[r2SCAN+rVV10] (-111) surface of β-ZrF4, ligand transfer F* + Zn(CH3)2 → CH3* + ZnF(CH3), which hands CH3 to a top Zr atom (originally bonded to 6 F), 1.80 nm² surface cell: ΔE_ZPE for the barrier measured from the adsorbed state = 0.00 eV, zero-point energy correction to the transition-state energy, relative to the separated reactants = 0.04 eV, ZPE contribution to the adsorption energy of the unreacted adsorbed state = 0.03 eV, zero-point vibrational energy correction to the overall reaction energy, separated reactants to separated products = -0.03 eV
[optB86b-vdW on r2SCAN geometries] CoSi2 [Fm-3m], dissolved Cr, rich limits set by the pure elements or spontaneous vacancies, ignoring other compounds (remark: not checked against measurements): equilibrium interstitial diffusion activation energy Q in the Co-rich limit, measured from its lowest-energy site = 3.11 eV, equilibrium interstitial diffusion activation energy Q in the Si-rich limit, measured from its lowest-energy site = 3.11 eV
[r2SCAN+rVV10//rev-vdW-DF2] Si3H8 on Si-terminated NbSi2(10-12) with 6.5 Br atoms per nm² preadsorbed, surface cell area 1.53 nm² (remark: a rough estimate, and no saddle): energy cost of forcing the molecule through the layer, with respect to the gas = 0.83 eV
[ωB97M-V//ωB97X-D3(BJ)] the gas-phase protolysis NbH3Cp2 + HCl → NbH3CpCl + CpH (remark: this method missed its lab check on transition metals' reaction enthalpies): H(products) − H(reactants) at 298 K = 83.2 kJ/mol, reaction free energy ΔG at 100 °C and 1 bar = 61.6 kJ/mol, reaction free energy ΔG at 200 °C and 1 bar = 56.1 kJ/mol, reaction free energy ΔG at 300 °C and 1 bar = 50.8 kJ/mol, reaction free energy ΔG at 400 °C and 1 bar = 45.6 kJ/mol
[transition-state theory with Eckart tunneling on r2SCAN-D4//ωB97X-D3(BJ)] gas-phase conversion of Co(CH2CHCH2)(CO)3 to Co(OOH)(CO)3 via protonolysis by H2O2 with release of CH3CHCH2 (remark: the same calculation in ωB97M-V missed its lab check on rates; needs a change of spin, so may be far slower; another path, which needs no crossing of spins, may set the rate): base-10 logarithm of the bimolecular rate constant in cm³ molecule⁻¹ s⁻¹ for the triplet path at 100 °C in the high-pressure limit = -31.4, base-10 logarithm of the bimolecular rate constant in cm³ molecule⁻¹ s⁻¹ for the triplet path at 200 °C in the high-pressure limit = -27.4, base-10 logarithm of the bimolecular rate constant in cm³ molecule⁻¹ s⁻¹ for the triplet path at 300 °C in the high-pressure limit = -24.8, base-10 logarithm of the bimolecular rate constant in cm³ molecule⁻¹ s⁻¹ for the triplet path at 400 °C in the high-pressure limit = -22.9
[r²SCAN] baddeleyite-type HfO2, substitutional sulfur impurity at the oxygen site paired with a substitutional magnesium impurity at the hafnium site, charge +4, at a 3-fold site of O, C1 symmetry, local vibrational mode: the 2nd highest of 2 (remark: its lab check passed, but had no case like this): vibrational isotope shift Δν in the harmonic approximation with the defect's S changed from ³²S to ³⁴S = -7.4 cm⁻¹
[LAK on r2SCAN geometries] amorphous Ga-Zn mixed oxide with a molar Ga-to-Zn ratio of 2:1, Ga atom (bonded to 4 O; 2.53 Å from the defect) at an O vacancy holding two H (charge +2; as one H on metal and a hydroxyl; the missing O was bonded to 2 Ga and 2 Zn; nearest metals Ga at 1.9 Å, Zn at 1.9 Å, Ga at 2.4 Å, Zn at 2.5 Å and Zn at 3.3 Å) (remark: such values missed their lab check; a learned potential made the glass): C_Q(⁷¹Ga) = -12.5 MHz
[harmonic transition-state theory on RPBE//rev-vdW-DF2] reaction Al(CH3)3* → Al(CH3)2* + CH3* on Al-terminated RuAl(100) precovered with 1.9 dmbd per nm², 1.61 nm² cell, dmbd: 2,3-dimethylbutadiene: log10 of the rate constant of the forward reaction in s⁻¹ at 200 °C = 2.1, log10 of the rate constant of the forward reaction in s⁻¹ at 300 °C = 4.1, log10 of the rate constant of the forward reaction in s⁻¹ at 400 °C = 5.5, log10 of the reactive sticking coefficient at 300 °C, neglecting site blocking by the layer = -16.3
[r²SCAN] a-In–Ga–Zn–O with cation ratio In:Ga:Zn = 1:4:1, O atom (bonded to 2 In and 2 Ga; to 1 In and 2 Ga without the defect; 3.45 Å from the defect) at an O vacancy (charge +2; the missing O was bonded to 1 In and 2 Ga; nearest metals Ga at 2.6 Å, In at 2.6 Å, Ga at 2.8 Å, Ga at 3.0 Å and Ga at 3.2 Å) (remark: not checked against measurements; a learned potential made the glass; without the cell's charged background, about 0.2 eV higher per unit of positive charge; with the core hole its sign may differ): initial-state O 1s core-level shift (CLS) from the mean O binding energy in the defect-free film = 0.09 eV, change in the atom's initial-state O 1s binding energy on introducing the defect = 0.40 eV
[r²SCAN] TiSi [Pnma, no. 62], iron diffusing by the vacancy mechanism, on the Ti site, paired with a V_Ti, axes b < c < a: Q_Bader(Fe), lowest-energy state = 0.29 e, magnetic moment of Fe in the lowest-energy state = 2.48 μ_B, relaxation volume Ω_rel of the lowest-energy state = -6.1 Å³, shortest Fe-Si distance in the lowest-energy state = 2.49 angstrom, shortest Fe-Ti distance in the lowest-energy state = 3.20 angstrom
[HSE06] ordered AlSb0.75As0.25 [P-43m, no. 215], substitutional boron impurity at the aluminum site, ordered compound, μi set to the pure elements (remark: not checked against measurements): E_form (EF at midgap) = 2.15 eV, equilibrium charge state for a mid-gap Fermi level = 0.00 e, formation energy in the 0 charge state with the Fermi level at the valence band maximum = 2.15 eV
[PBEsol on HSE06 geometries] B1 MgO, substitutional scandium impurity at the magnesium site paired with a substitutional gallium impurity at the magnesium site, charge -1, spin 1/2, about C2v symmetry, nucleus: O with 5 Mg at 2.07 to 2.12 Å and 1 Sc at 2.32 Å, 2.32 Å from the atom with the most spin, mean of 2 alike (remark: not a gapped ground state in this method): ¹⁷O isotropic hyperfine coupling constant = -4.28 MHz, axial component of the ¹⁷O hyperfine tensor, (A∥ − A_iso)/2 = -0.59 MHz, nuclear quadrupole coupling constant of ¹⁷O = 0.33 MHz, ∫(ρ↑ − ρ↓) dV over the atom's Voronoi cell = 0.008 electrons
[ωB97X-D3(BJ)] gas-phase ligand exchange AlH(CH3)2 + Al(N(CH3)2)3 → Al(N(CH3)2)(CH3)2 + AlH(N(CH3)2)2: length of the newly formed Al–N bond in the first product = 1.78 angstrom, Mayer bond order of the new Al-N bond in the first product = 1.14, Al Hirshfeld charge (first product) = 0.57 e, Al-H bond length in the second product (bond formed by the reaction) = 1.58 angstrom, Mayer bond order of the second product's new aluminum–hydrogen bond = 0.98, Hirshfeld atomic charge of Al in the second reaction product = 0.53 e
[HSE06-D3(BJ)//r2SCAN+rVV10 with a ωB97M-V cluster correction] Si(100)-2×1 slab with the dangling bond of every dimer atom saturated by one H, reaction Si-H* + ZrI4 → Si-ZrI3* + HI (ligand exchange on a hydrogen-ended surface), 1.18 nm² supercell (remark: not checked against measurements): reactant adsorption energy (negative if bound) = -0.72 eV, overall reaction energy ΔE (isolated reactants → isolated products) = 1.01 eV, energy of reaction with all products still adsorbed, relative to the isolated reactants = 0.89 eV, E_des of the gas-phase product = 0.12 eV
[binary-encounter-Bethe (BEB) theory on Hartree-Fock orbitals with an ωB97M-V threshold] gaseous Hf(GeH3)(NMe2)3, name: tris(dimethylamido)(germyl)hafnium (remark: not checked against measurements): peak value of the total electron ionisation cross-section Q_ion = 32.7 Å², position of the maximum in the electron ionisation cross-section = 71 eV
[HSE06] V_As–H complex near the interface of Al2O3 with In-terminated InAs(001), 2.0 Å into the InAs from interface 1, its upper cation-terminated (001) face against Al2O3 (remark: one site in one model; includes a wider rearrangement of the stack; the defect moves or rebonds away from this site; its depth differs with its charge; not checked against measurements): passivation energy referenced to molecular H2 (negative = exothermic, EF at mid-gap of InAs) = 0.72 eV
[rev-vdW-DF2 + harmonic transition-state theory] N penetration into Mo(100), θ_N = 1.3 atoms/nm², lowest surface minimum → lowest subsurface minimum ≤ 2.15 Å deep (remark: this method missed its lab check; run without spin, though it may be magnetic): log10 of the rate coefficient in 1/s at 200 °C = -29.1, log10 of the rate coefficient in 1/s at 300 °C = -21.8, log10 of the rate coefficient in 1/s at 400 °C = -16.7
[HSE06 ΔSCF on r2SCAN+rVV10 geometries] β-Si3N4(0001) with 6.0 OH and 6.0 NH per nm², surface O atom (bonded to Si, and to Si of the adsorbate; accepting an H bond from N; level with the adsorbate-free surface's top heavy atom) beside intact adsorbed Si2Cl6, coverage 0.67 per nm² (remark: its lab check passed, but had no case like this; the surface is metastable, as it has a lower form; partly dissociated, with a bond stretched by over 18%; a bond of the surface opens): O 1s core ionization energy (relative to the vacuum level of the surface with no adsorbate, calibrated using one experimental peak) = 537.64 eV
[r²SCAN] diamond-cubic Ge, substitutional iodine, net charge +1 e (remark: rough, as its electronic state depends on the k-points; sensitive to a small gap between the defect's levels): I–Ge stretching force constant for the nearest Ge atom = 1.1 eV/Å², k_stretch(I–Ge) for the 2nd–4th closest Ge atoms to I = 1.0 eV/Å²
[HISS] 2H-WSe2 [P6_3/mmc, no. 194], hydrogen interstitial defect, spin-polarized, total moment 0 μB at charge state +1 and 1 μB at charge state 0 (remark: the carrier changes its orbital on the way; from an extrapolated curve; such barriers missed their lab check, and real ones can be far lower): classical barrier for electron capture at charge state +1 (configuration-coordinate diagram) = 0.01 eV
[HSE06 on r2SCAN+rVV10 geometries] polar orthorhombic (Pca21) Hf0.5Zr0.5O2 with Sr on 6.25% of the cation sites and compensating vacancies on 3.12% of the O sites, (111) film under 0% biaxial strain, one quasirandom Hf15Zr15Sr2O62 supercell, lowest of the unconstrained polarization-reversal paths found, 32 f.u. reversed (remark: not checked against measurements): ferroelectric switching energy barrier = 34.5 meV per formula unit
[r2SCAN+rVV10] (0001)-oriented wurtzite Ga0.67Sc0.33N between short-circuited iridium-terminated IrAl(001) electrodes, 8 cation planes thick, ordered alloy with zigzag chains of the rarer cation, CsCl-type IrAl strained to fit the film, abrupt single-domain model, at the interface that the polarization points toward (remark: not checked against measurements): number of contacts per unit area between film N and electrode Ir atoms = 2.3 per nm², d_min(N_film–Ir_electrode) = 2.37 angstrom, average N(film)–Ir(electrode) contact distance = 2.37 angstrom, number of contacts per unit area between film Ga and electrode Ir atoms = 21.1 per nm², d_min(Ga_film–Ir_electrode) = 2.55 angstrom, average Ga(film)–Ir(electrode) contact distance = 2.76 angstrom
[r2SCAN+rVV10] non-crystalline Zn2SiO4, reaction Zn-O + HF → Zn-F + H-O of one molecule with one Zn-O bond, saddle-point configuration, typical Zn–O bond 1.95 Å, attacked Zn with 4 O, leaving O bonded to 1 Si and 2 Zn, angles to the bond 109° and 135° (remark: a learned potential made the glass; other bonds change too; the attacked bond doesn't fully break; a higher saddle may lie on the way): interatomic distance from the attacked Zn center to the leaving-group O = 2.51 angstrom, Zn···F separation of the attacked centre and the guest molecule's F = 2.44 angstrom, interatomic distance between the reacting molecule's F and the migrating H = 1.35 angstrom, distance between the leaving O and the transferred H = 1.03 angstrom
[LAK with a full core hole on r2SCAN geometries] amorphous In-Zn mixed oxide with a molar In-to-Zn ratio of 1:2, O atom (neighbours Zn at 1.98 Å (which has 4 O), Zn at 1.99 Å (4 O), Zn at 2.00 Å (4 O), In at 2.08 Å (5 O); 2.38 Å from the defect) at an O vacancy (charge +2; the missing O was bonded to 2 In and 2 Zn; nearest metals In at 2.4 Å, Zn at 2.5 Å, Zn at 2.7 Å, In at 2.8 Å and Zn at 2.9 Å), 1 eV broadening, energies calibrated against the measured ZnO peak (remark: such values missed their lab check; a learned potential made the glass; includes a lasting rearrangement of the glass): energy of the 5th of 5 peaks in the oxygen K-edge X-ray absorption spectrum = 547.3 eV
[HSE06] an O vacancy in amorphous In-W oxide (In:W = 14:1) (remark: a learned potential made the glass; not checked against measurements; the RPA puts such levels lower in energy; single trapped electrons weren't searched, and may be lower in hybrids; some of its traps are shallow in r2SCAN, and may ionise in a larger cell; leaves out sites that trap nothing; at some sites another trap is over 1 eV lower): σ[ε(+2/0)], site-to-site = 0.57 eV, SD of the (+2/0) CTL over sites, with any downhill hop taken in both charge states = 0.49 eV, std. dev. over sites of the (+2/0) charge-state transition level, both charges at a fixed site = 0.29 eV
[PBE0-D3(BJ)/SMD//B3LYP-D4] reaction in which H2O2 in water oxidizes the germanium–silicon bond of the SiGe model cluster GeH(OH)2-SiH3, with 3 extra water molecules treated explicitly, 1 mol L⁻¹ etchant, oxidation via a multistep mechanism (remark: this method missed its lab check): Gibbs free energy of the first transition state (Si-O bond formation and 2 H transfers) relative to the separated reactants at 25 °C = 76.1 kJ/mol
[DD-r2SCAN] anatase TiO2 [I4_1/amd, no. 141], titanium vacancy defect, total spin moment of 2 μB in the 0 charge state and 1 μB in the -1 charge state, with a metastable structure in the 0 charge state (remark: one charge is never the lowest (negative U); one vibration describes it poorly; such values missed their lab check): effective phonon energy at charge 0, 0/-1 configuration coordinate = 17 meV, mean number of phonons emitted (Huang–Rhys factor) on relaxing in charge state -1 from the charge 0 geometry = 76, effective phonon energy at charge -1, 0/-1 configuration coordinate = 25 meV, PL FWHM (0 K, electron capture, initial charge 0) = 0.43 eV
[r2SCAN+rVV10] Ru(0001) (clean), band of the symmetric Ru-C stretch of CH2 bonded to three Ru (one mode per cell) at the reacting site after the step Me* → CH2* + H* (earlier: Me is adsorbed alone), cell area 1.0 nm² (remark: the product may have lower forms): mean bond length ⟨r⟩ of the stretching bonds = 2.078 angstrom, interatomic force constant along the bond axis, from the Cartesian Hessian = 6.8 eV/Å²
[r²SCAN] ZnO [P6_3mc, no. 186], B4 structure, stretched in the [2-1-10] direction, other stresses relaxed to a constant 2 GPa hydrostatic tension, stress and strain as increments from the hydrostatic state: min. phonon freq. (17.5% tensile strain, small-supercell q-points, excl. Γ acoustic modes, imaginary if < 0) = 2.06 THz
[HISS] O on N's site with added H near the interface of Al2O3 on GaN(0001), Ga-face GaN(0001)/Al2O3, interface no. 1, 4.1 Å on the GaN side (remark: one site in one model; not checked against measurements): binding energy of H relative to a free H atom (positive if bound), charge state +1 before and after binding = -0.54 eV
[binary-encounter-Bethe (BEB) theory on G0W0 levels//ωB97X-D3(BJ)] gaseous GaH(OEt), name: ethoxohydridogallium (remark: not checked against measurements): Maxwellian EII rate coefficient at kT_e = 2 eV = 3.9e-16 m³/s, Maxwellian EII rate coefficient at kT_e = 3 eV = 2.7e-15 m³/s, Maxwellian EII rate coefficient at kT_e = 5 eV = 1.6e-14 m³/s, Maxwellian EII rate coefficient at kT_e = 10 eV = 7.9e-14 m³/s
[DD-PBE0 on HSE06 geometries] alpha-GaN, gallium vacancy defect paired with a substitutional manganese impurity at the gallium site, charge -3, spin 2, about Cs symmetry, nucleus: Ga with 4 N at 1.87 to 1.97 Å, 3.14 Å from the atom with the most spin, mean of 2 alike (remark: may be spin-contaminated): e²qQ/h for ⁶⁹Ga = -22.0 MHz, ∫(ρ↑ − ρ↓) dV over the atom's Voronoi cell = 0.017 electrons